1. elementary step MoO2Cl2* + SiCl3* → MoO2Cl* + SiCl4* on Si-terminated tetragonal MoSi2(112): harmonic transition-state theory on rev-vdW-DF2 (remark: this method missed its lab check on barriers; the surface itself rearranges; further bonds break past the saddle) log10 of the backward rate constant in s⁻¹ (300 °C, per site at unit coverages) 1.5
2. the reaction Mo(CH3)I3* + H* → MoI3* + CH4* on Mo(110): harmonic transition-state theory on optB88-vdW//rev-vdW-DF2 (remark: the same calculation in rev-vdW-DF2 missed its lab check on barriers; a bond is so stretched that an adsorbate may be little more than its pieces; the path may rise further; only an estimate, as no saddle converged) log10 of the backward rate constant in s⁻¹ (300 °C, per site at unit coverages) 4.2
3. surface reaction SiCl3F(ads) → SiCl2F(ads) + Cl(ads) on C49-TiSi2(021) with Si termination (lattice parameters a < c < b): harmonic transition-state theory on RPBE//rev-vdW-DF2 (remark: the saddle is mainly another motion than the bond's breaking) log10 of the backward rate constant in s⁻¹ (300 °C, per site at unit coverages) -0.8, log10 of the reaction probability per collision from the gas (300 °C) -13.6
4. the reaction Mo((CH3)3CN)2(HN(CH3)2)(N(CH3)2)N* → Mo((CH3)3CN)2(N(CH3)2)N* + HN(CH3)2* on Mo/N-terminated β-Mo2N(001): harmonic transition-state theory on optB88-vdW//rev-vdW-DF2 (remark: the same calculation in rev-vdW-DF2 missed its lab check on barriers; the program warned about an electronic state; only an estimate, as no saddle converged) log10 of the backward rate constant in s⁻¹ (300 °C, per site at unit coverages) -1.2
5. HI* + Cl* → HCl* + I* on Ru(0001): harmonic transition-state theory on rev-vdW-DF2 (remark: this method missed its lab check on barriers) log10 of the backward rate constant in s⁻¹ (300 °C, per site at unit coverages) 8.5
6. surface reaction SiCl3CH3_ads → SiCl2CH3_ads + Cl_ads on CoSi(100), Co/Si termination: harmonic transition-state theory on rev-vdW-DF2 (remark: this method missed its lab check on barriers; DFT didn't follow the whole path) log10 of the backward rate constant in s⁻¹ (300 °C, per site at unit coverages) 1.4, log10 of the reaction probability per collision from the gas (300 °C) -1.1
7. the reaction SiHBr2* → SiHBr* + Br* on Si-terminated tetragonal WSi2(112): harmonic transition-state theory on RPBE//rev-vdW-DF2 (remark: the surface itself rearranges; no saddle, as the path falls straight to the products) log10 of the backward rate constant in s⁻¹ (300 °C, per site at unit coverages) 7.6